DFT results

1. trigonal CoNi$_2$CuSn$_4$ [P3m1, no. 156]: r²SCAN volume 17.3 Å³ per atom
2. tetragonal Ti$_4$FeZn [P4/mmm, no. 123]: r²SCAN (remark: doubtful: it includes the strain energy of another functional's geometry) formation energy -0.15 eV per atom
3. rhombohedral LiNbN$_2$ [R$\bar{3}$m, no. 166]: TM calculated band gap 1.05 eV
4. tetragonal MnPd$_2$Al [P4/mmm, no. 123]: PBEsol (remark: not the ground state) density 8.673 g/cm³, mean distance to the nearest neighbour 2.670 Å, lattice constant a 3.983 Å, lattice constant c 3.557 Å, mean distance from the Pd site to its 12 nearest neighbours 2.719 Å
5. tetragonal Ca$_2$Ir$_3$As$_4$ [P4mm, no. 99], +0.75% uniaxial deformation along [001]: TM volume 18.7 Å³ per atom
6. orthorhombic Ba$_2$SnBi$_2$ [Cmc2$_1$, no. 36]: PET-OMat-S (machine-learned potential) shear modulus (Hill average) 10.46 GPa, Young's modulus (Hill average) 27.13 GPa, Poisson's ratio (Hill average) 0.297, longitudinal speed of sound in a polycrystal 2.371 km/s, transverse speed of sound in a polycrystal 1.274 km/s, elastic Debye temperature 122.0 K
7. CaScAu2Ge2 [P-3m1]: MACE-MPA-0 (machine-learned potential) lowest optical phonon at the zone centre (negative if imaginary) 29.93 cm⁻¹
8. triclinic C$_{16}$H$_{16}$N$_2$S$_4$ [P$\bar{1}$, no. 2], at p = 4 GPa: rVV10 calculated smallest direct gap 1.491 eV
9. monoclinic MoFe$_3$B$_4$ [Pm, no. 6]: r²SCAN magnetic moment 0.88 μB per atom
10. monoclinic C$_4$H$_9$PO$_4$Se [Pc, no. 7]: HSE06+D3 calculated band gap 5.00 eV
11. trigonal RuCuCo [P3m1, no. 156]: PET-OMat-S (machine-learned potential) elastic constant C44 69.91 GPa, Poisson's ratio (Hill average) 0.292, longitudinal speed of sound in a polycrystal 5.542 km/s, transverse speed of sound in a polycrystal 3.001 km/s, elastic Debye temperature 430.0 K
12. tetragonal Ca$_2$Pd$_3$AgGa$_4$ [P$\bar{4}$m2, no. 115], (001) in-plane biaxial strain of -0.5%: mBEEF density of states within about 0.2 eV of the Fermi level 0.483 states/eV per atom
13. C8H4N2 [P21/c]: GW (G0W0 from r2SCAN) calculated band gap 5.90 eV
14. Pb4Cu4TeSSe4 [P-1, triclinic], biaxial ε_∥ = -1.2%, (100) plane: vdW-DF3-opt2 volume 23.0 Å³ per atom
15. monoclinic InGa$_3$N$_3$Sb [Cm, no. 8], (001) in-plane biaxial strain of +2.4%: AM05 volume 19.4 Å³ per atom
16. monoclinic Ba$_2$CaNbS$_6$ [C2/m, no. 12], at p = 4 GPa: PBEsol volume 23.1 Å³ per atom
17. InPbSb [P63mc], -3% biaxial strain in the (0001) plane: TM volume 29.2 Å³ per atom
18. tetragonal ZrMnNi$_6$ [P4/mmm, no. 123]: PBEsol (remark: without LO-TO splitting) highest zone-center phonon 276 cm⁻¹
19. hexagonal CaPdP [P6$_3$/mmc, no. 194]: rMS-RPBEl density of states within about 0.2 eV of the Fermi level 0.557 states/eV per atom
20. cubic SrMnIn$_3$ [Pm$\bar{3}$m, no. 221], +2% uniaxial deformation along [001]: r²SCAN volume 27.9 Å³ per atom
21. tetragonal MgSc$_2$Ir [P4/mmm, no. 123], (110) in-plane biaxial strain of -0.5%: r²SCAN density of states within about 0.2 eV of the Fermi level 0.537 states/eV per atom, mean Fermi velocity 4.279 10⁵ m/s, energy relative to the unstrained cell 0.368 meV/atom, mean in-plane stress, positive in tension -0.486 GPa
22. Ge6Si5C3 [Cm], -1% uniaxial strain along [001]: AM05 density of states within about 0.4 eV of the Fermi level 0.065 states/eV per atom
23. monoclinic yttrium oxyorthogermanate [C2/c, no. 15]: r²SCAN calculated band gap 4.75 eV
24. monoclinic Ca$_2$MnS$_3$ [C2/m, no. 12], at p = 4 GPa: PET-OMat-S (machine-learned potential) volume 20.1 Å³ per atom